| compound | symmetry | system | method | remark | result |
|---|---|---|---|---|---|
| gas-phase reaction [GaMe2(OEt)]2 → 2 GaMe2(OEt) | - | - | CCSD(T)//PBE0-D3(BJ) | not checked against measurements | enthalpy change of dissociation at 298 K 197.0 kJ mol⁻¹ |
| the gas-phase dissociative ionization e⁻ + Me2CO → CH3C(O)CH2 + H⁺ + 2 e⁻ | - | parent molecule: acetone | r2SCAN-D4//ωB97X-D3(BJ) | - | reaction threshold energy from thermochemistry at 0 K 17.47 eV |
| gas-phase ligand exchange SiH2Cl2 + Al(N(CH3)2)3 → SiH2ClN(CH3)2 + Al(N(CH3)2)2Cl | - | - | ωB97X-D3(BJ) | - | length of the newly formed Si–N bond in the first product 1.70 Å; Mayer bond order of the new Si-N bond in the first product 1.21; net atomic charge of Si in the first product by Hirshfeld partitioning 0.36 e; r_Al–Cl (new bond in product 2) 2.10 Å; BO_Mayer(Al–Cl) of the new bond in product 2 1.13; Hirshfeld charge at the Al center of the second product 0.57 e |
| gaseous WCl2Br2 | - | name: dibromodichlorotungsten | ωB97X-D3(BJ) | - | zero-point energy correction 0.111 eV; lowest harmonic frequency 57 cm⁻¹; maximum harmonic vibrational wavenumber 423 cm⁻¹ |
| β-Ga2O3 | C2/m | Fe on Ga's site, octahedral Ga site, neutral, 5 unpaired electrons, 1e20 defects/cm³, averaged over directions | r2SCAN + T-matrix and Boltzmann transport | this method missed its lab check; leaves out scattering by the defect's spin or reorientation; the change in the bonds probably reaches beyond the atoms calculated; probably a little high, from the phonon mesh | decrease in the lattice contribution to the thermal conductivity at 300 K 0.61 %; increase in inverse thermal conductivity at 300 K 0.33 m K/kW |
| adsorbed CH<sub>2</sub>CHCHO on Ru(0001) | - | - | rev-vdW-DF2 | this method missed its lab check on binding energies | ΔG<sub>ads</sub> (harmonic approximation, 200 °C, 10 Pa) -1.09 eV; ΔG<sub>ads</sub> (harmonic approximation, 300 °C, 10 Pa) -0.81 eV; ΔG<sub>ads</sub> (harmonic approximation, 400 °C, 10 Pa) -0.53 eV |
| MoS<sub>2</sub> | P6<sub>3</sub>/mmc | polytype 2H, tensile axis [2-1-10], other σ<sub>ij</sub> = 0 | r2SCAN+rVV10 | the structure may change to another form before the highest stress | [0001] lateral strain at a longitudinal tensile strain of 20% -5.4 %; [0001] lateral strain at a longitudinal tensile strain of 22.5% -5.9 %; [0001] lateral strain at a longitudinal tensile strain of 25% -6.1 % |
| near-interface Ge2O≡Ge• center with added H in SiO<sub>2</sub>/Ge(001) | - | depth in Ge = 0.6 Å, relative to interface 1 | DFT (r2SCAN) | one site in one model; this method missed its lab check | Ge–H separation at charge state 0 1.528 Å; ω<sub>e</sub> of the Ge-H stretch, charge state 0 2137 cm⁻¹; anharmonic ν̃(Ge–H) stretch, charge state 0 2075 cm⁻¹; harmonic vibrational frequency of the Ge-D stretch, charge 0 1522 cm⁻¹; anharmonic Ge-D stretch wavenumber at charge state 0 1490 cm⁻¹ |
| AlN (wurtzite), Zn content 8.33% and Hf content 8.33% of cation sites | - | (0001) film, equibiaxial strain +1%, one SQS realization (Al<sub>40</sub>Zn<sub>4</sub>Hf<sub>4</sub>N<sub>48</sub>), single polarization domain | DFT (LDA) | not checked against measurements | stiffness tensor element c<sub>11</sub> 341 GPa; stiffness tensor element c<sub>12</sub> 136 GPa; stiffness tensor element c<sub>13</sub> 121 GPa; stiffness tensor element c<sub>33</sub> 283 GPa; stiffness tensor element c<sub>44</sub> 106 GPa |
| silicon in place of an tantalum atom in amorphous Cu<sub>50</sub>Ta<sub>50</sub> | - | averaged over sites | RPBE on r2SCAN geometries | the same calculation in r2SCAN missed its lab check; a learned potential made the glass; only 1 site gave a value; sites were chosen for an easy hop of the host's atom | excess activation energy of vacancy-mediated hopping over Ta's own (hop barrier difference less vacancy binding) 0.18 eV |
| the aqueous oxidation of the Si-Ge bond of Si(OSiH3)(GeH3)2-GeH3 (a cluster model of SiGe under its native oxide) by HO2⁻ | - | 3 further explicit waters, etchant at 1 mol/L, multistep oxidation | LC-ωPBE-D3(BJ)/SMD//B3LYP-D4 | this method missed its lab check; no saddle was found, so a constrained structure stands in for it; in ωB97M-V/SMD it lies below a neighboring minimum, so is no barrier from that side | ΔG‡(TS1) vs. separated reactants (Si–O formation, 25 °C) 27.5 kJ mol⁻¹ |
| SiBr<sub>4</sub>/NiAl(110) adsorption system with a bare substrate | - | non-dissociative adsorption, θ = 1.08 nm⁻² | rev-vdW-DF2 | the same calculation in r2SCAN+rVV10 missed its lab check; at best metastable, as a reacted form is lower in r2SCAN+rVV10 | binding energy to the surface (negative if bound) -0.44 eV |